First-principles data

| Crystal | Symmetry | Case | Method | Remark | Result |
|---|---|---|---|---|---|
| HfO₂/SiO₂ dielectric stack on the (001) surface of Si₀.₅Ge₀.₅ constrained in plane to the Si lattice constant | - | added F atom (bonded to 1 Si at 1.60 Å; 0.9 Å into the amorphous SiO2 from the Si0.5Ge0.5/SiO2 interface at the channel's lower face) at a Si dangling bond (backed by one Ge, one O and one Si) with added F (charge 0; 0.2 Å into the amorphous SiO2 from the Si0.5Ge0.5/SiO2 interface at the channel's lower face) in a stack | HSE06 ΔSCF | atoms' shifts narrowly missed their lab check; one small model of the interface; the alloy is an ordered stand-in | F 1s BE referenced to the Si₀.₅Ge₀.₅ VBM (calibrated to a single experimental peak) 685.85 eV |
| interstitial H near the interface of SiO2 on the polar faces of Al0.25Ga0.75N | - | 2.6 Å into the Al0.25Ga0.75N from interface 2, the N face, (000-1), of Al0.25Ga0.75N against SiO2, bonded to 1 N at charge +1, bonded to 3 Al at charge -1 | HISS | one site in one model; the H stays a proton, with its electrons on the stack's own atoms; its depth differs with its charge; the same calculation in HSE06 missed its lab check | spacing of the (q/q−1) and (q+1/q) charge transition levels, U_eff = ε(q/q−1) − ε(q+1/q), at q = 0 -1.59 eV |
| monoclinic HfO₂ | No. 14 | Se at the O position (SeO), charge +3, spin 1/2, on the O site with 3 Hf at a mean 2.08 Å, about C1 symmetry, nucleus: Se with 2 O at 1.93 to 1.98 Å and 3 Hf at 2.55 to 2.83 Å, part of the defect and with the most spin | PBEsol on HSE06 geometries | this charge is never the stable one | site spin magnetisation (Voronoi-cell integration) 0.419 electrons |
| wurtzite AlN | No. 186 | Mg–Ti defect pair (MgAl–TiAl), ground-state structure at each charge state q | HSEsol | not checked against measurements | E(1+/0) - E_VBM 0.17 eV; dε(+1/0)/dP, referenced to the VBM -4 meV/GPa; rate of change with pressure of E_C − E_T for the (+1/0) level 47 meV/GPa |
| H interstitial near the interface between Al₂O₃ and In-terminated InAs(001) | - | 7.1 Å into the InAs from interface 1, the upper cation-terminated (001) face of InAs against Al2O3, bonded to 1 As at charge +1, bonded to 1 In at charge -1 | HISS | one site in one model; shallow levels aren't counted | thermodynamically stable charge state for all Fermi levels in the InAs gap 1 e |
| an O vacancy near the interface of Hf0.5Zr0.5O2/SiO2 on Si(001) | - | 2.1 Å into the amorphous SiO2 from interface 2, the first interface of SiO2 with Hf0.5Zr0.5O2, at a site bonded to 2 Si, Fermi level at the VBM of Si, against O2 molecules | r²SCAN | one site in one model; includes a wider rearrangement of the stack; not checked against measurements | defect formation energy in charge state +2 6.25 eV |
| Br-substituted ZnTe (F-43m, 1.56% Br occupancy on the Te site, 2.8×10²⁰ cm⁻³) | - | periodic dopant array, charge state q = 0, cell fixed to the undoped r2SCAN+rVV10 lattice, no SOC | LAK on r²SCAN geometries | not checked against measurements | L-valley energy relative to the conduction band minimum in the undoped host 0.255 eV; L-valley energy relative to the conduction band edge (doped minus undoped) 0.148 eV |
| beryllium and germanium co-doped zinc blende GaN, 8.33 at.% Be and 8.33 at.% Ge on the cation sublattice | - | fully relaxed, single Ga₄₀Be₄Ge₄N₄₈ SQS | r²SCAN+rVV10 | not checked against measurements | a-axis lattice parameter 4.444 Å |
| Si-N cleavage reaction in silicon nitride wet etching by aqueous HF₂⁻ (model cluster SiF₃-NHSiH₃) | - | associative attack at 1 molar etchant, with 4 more water molecules included explicitly | r²SCAN-D4/SMD//B3LYP-D4 | this method missed its lab check; in ωB97M-V/SMD it lies below a neighboring minimum, so is no barrier from that side | ΔG‡(TS1) vs. separated reactants (Si–F formation + H transfer, 25 °C) 22.6 kJ mol⁻¹; ΔG of TS2 vs. separated reactants (H transfer, 25 °C) -12.5 kJ mol⁻¹; TS3 free energy referenced to the free reactants (Si-O bond making, 25 °C) -13.9 kJ mol⁻¹ |
| O vacancy near the SiO₂ interface on the polar faces of 4H-SiC (model 3) | - | C-face (0001̄) 4H-SiC/a-SiO₂ interface 2, site 5.2 Å into the SiO₂, bonded to 2 Si | r²SCAN | one site in one model; shallow levels aren't counted | favored charge state with the Fermi energy at the 4H-SiC VBM 2 e; thermodynamically stable charge state with the Fermi level at the 4H-SiC CBM 0.00 e |
| clean rutile TiO₂(110) surface | - | etch step *TiF + HF(g) → *TiF-F + H (on 1 O) (HF splitting its H-F bond; once the site has reacted with 1 HF), 1.15 nm² surface cell | transition-state theory on rev-vdW-DF2//r²SCAN+rVV10 | not checked against measurements; a higher saddle may lie on the way; sensitive to the slab's thickness | base-10 logarithm of the forward rate per unoccupied site in s⁻¹, from the gas at 1 Torr, 250 °C 1.9; base-10 logarithm of the forward rate per unoccupied site in s⁻¹, from the gas at 1 Torr, 600 °C 2.2; log10 of the first-order rate constant in s⁻¹ for reaction of the adsorbed reactant at 25 °C -0.5; log10 of the first-order rate constant in s⁻¹ for reaction of the adsorbed reactant at 250 °C 5.4; log10 of the first-order rate constant in s⁻¹ for reaction of the adsorbed reactant at 600 °C 8.6 |
| a-In–Ga–Zn–O with cation ratio In:Ga:Zn = 10:1:1 | - | O atom (bonded to 4 In; 2.90 Å from the defect) at an O vacancy (charge 0; the missing O was bonded to 2 In and 1 Ga; nearest metals Ga at 1.5 Å, In at 1.6 Å, In at 2.3 Å, In at 3.2 Å and In at 3.5 Å) | r²SCAN | such values missed their lab check; a learned potential made the glass; the sign means little, as η is near 1 | C_Q(¹⁷O) -2.55 MHz; quadrupolar asymmetry parameter η_Q 0.94 |
| gas-phase Ir(Me-amd)(CO)₂ + Cl -> Ir(CH₃NC(CH₂)NCH₃)(CO)₂ + HCl | - | Me-amd: N,N'-dimethylacetamidinate | transition-state theory with Eckart tunneling on r²SCAN-D4//ωB97X-D3(BJ) | not checked against measurements; overstated, as the saddle lies below the reactants; the pair may be trapped as a complex | log₁₀ of the second-order rate constant (cm³ molecule⁻¹ s⁻¹) in the infinite-pressure limit at 100 °C -9.4; log₁₀ of the second-order rate constant (cm³ molecule⁻¹ s⁻¹) in the infinite-pressure limit at 200 °C -9.4; log₁₀ of the second-order rate constant (cm³ molecule⁻¹ s⁻¹) in the infinite-pressure limit at 300 °C -9.3; log₁₀ of the second-order rate constant (cm³ molecule⁻¹ s⁻¹) in the infinite-pressure limit at 400 °C -9.3 |
| HfZrO₄ (hafnium zirconium oxide) | No. 7 | La–vacancy defect pair (LaZr–VO), O site, 1 Hf + 2 Zr neighbours at a mean 2.11 Å, net moment 0 μB at charge +1 and 1 μB at charge 0 | HSE06 | the host also self-traps holes; such values missed their lab check | full width at half maximum of the emission band at 0 K for hole capture at charge 0 0.51 eV |
| hydroxylated monoclinic ZrO2(-111), with 4.5 bridging OH per nm² | - | C atom (bonded to 2 H, C and P) of intact adsorbed BuPO3H2, coverage 0.75 per nm² | r²SCAN+rVV10 | at best metastable, as a reacted form is lower | d_C-H 1.09 Å; d(C–C) 1.53 Å; d_C-P 1.78 Å; vertical distance above the highest heavy atom of the adsorbate-free surface 3.4 Å |
| 4H-CSi | No. 186 | Cl–P defect pair (ClC–PSi), 4H polytype, charge 0, Cs symmetry, local vibrational mode: the highest of 3, mostly of atoms other than the defect's P, in a phonon gap | r²SCAN | - | kinetic energy fraction of the mode localized on the larger contributor of the 2 C neighbors at 1.81 Å from the defect P 0.61; fractional contribution to the mode kinetic energy from a Si neighbour 2.48 Å away from the P of the defect 0.11; lesser of the fractional contributions to the mode kinetic energy from the 2 C neighbours 1.81 Å away from the P of the defect 0.04; KE(defect P)/KE(mode) 0.03 |
| Nb | No. 229 | vacancy-assisted Ir migration, occupying the Nb lattice site, associated with a missing Nb atom | r²SCAN | not checked against measurements | E_m (3D) 2.02 eV; maximum saddle-point energy of the dopant-moving jumps, with the lowest dopant–vacancy pair as zero 2.02 eV; solute–vacancy binding energy (positive = attractive) 0.28 eV |
| CH2CHCH2 adsorbed on Ni-terminated δ-Ni2Si(100) (axes b < a < c) precovered with 13.4 Si per nm² | - | 1.05 nm² cell | rev-vdW-DF2 | this method missed its lab check on clean surfaces | formation energy relative to CH₄(g) and H₂(g) 1.67 eV; change in adsorbate binding energy from the clean surface (positive = weakened, negative = strengthened) -0.27 eV |
| V_O with added F near the a-HfO₂/a-Al₂O₃ interface | - | a-HfO₂ side of interface 1, d = 0.9 Å | HISS | one site in one model; the defect moves or rebonds away from this site; a lower structure may be missing; not checked against measurements | energy released on binding a free F atom, with the Fermi level at the valence-band maximum of amorphous HfO₂ 1.79 eV; binding energy of F relative to a free F atom (positive if bound), Fermi level at midgap of amorphous HfO₂ 4.97 eV |
| aqueous cleavage of the Si-C bond of the corner unit SiH-CH₂ of the Si₄(CH₂)₆ cage, H-terminated at its other corners (cluster model of SiC), by HF₂⁻ | - | 3 extra explicit H2O, [etchant] = 1 M, direct route, no adduct | B3LYP-D4/C-PCM | this method missed its lab check | Gibbs free energy increase at 25 °C between the two points that define the ωB97M-V barrier 183.2 kJ mol⁻¹ |
| a-Al₂O₃/a-InGaZnO₄ stack | - | O atom (bonded to 1 H at 1.00 Å and 2 Ga at 1.80 to 2.00 Å; bonded to the added H; 2.4 Å into the amorphous InGaZnO4 from the interface) at an O vacancy with added 2 H (charge +4; 1.9 Å into the amorphous InGaZnO4 from the interface) in a stack | r²SCAN ΔSCF on HSE06 geometries | atoms' shifts narrowly missed their lab check; one small model of the interface; includes a wider rearrangement of the stack; atoms move off their sites; the passivant doesn't stay bonded at the defect | O 1s chemical shift from the average binding energy in the bulk-like region of the amorphous InGaZnO₄ in the absence of the defect 2.66 eV |
| Mo3Si | Pm-3n | Sb on Mo's site, rich limits set by the pure elements or spontaneous vacancies, ignoring other compounds | RPBE on r²SCAN geometries | not checked against measurements | solution energy of Sb under Mo-rich conditions, relative to bulk Sb 3.45 eV; solution energy of Sb under Si-rich conditions, relative to bulk Sb 3.04 eV |
| a-In–Ga–Zn–O with cation ratio In:Ga:Zn = 1:1:2 | - | O atom (bonded to 1 In, 1 Ga and 1 Zn at 1.80 to 2.25 Å), undefected host, quenched structure no. 7 | r²SCAN | such values missed their lab check; a learned potential made the glass | C_Q(¹⁷O) 4.85 MHz; quadrupolar asymmetry parameter η_Q 0.81 |
| GaAl₃P₄ (gallium aluminum phosphide) | No. 215 | Co at the Ga position (CoGa), alloy with an ordered atomic arrangement | r²SCAN | - | r_min(Co–P), charge state q = +1 2.21 Å; displacement of Co from the lattice site in charge state +1 0.05 Å; r_min(Co–P), charge state q = -1 2.30 Å; displacement of Co from the lattice site in charge state -1 0.00 Å |